DFT results

Formula	Space group	Case	Functional	Remark	Classical capture barrier from the configuration-coordinate curves (hole capture at charge -1) [eV]	Marcus capture barrier (hole capture at charge -1) [eV]
monoclinic HfO2	P2_1/c, #14	point defect C_i, N↑ − N↓ equivalent to 0 μB at q = 0 and 1 μB at q = -1, higher-lying local minimum at q = 0	r²SCAN	one charge is never the lowest (negative U); the host also self-traps holes; such barriers missed their lab check, and real ones can be far lower	0.60	0.41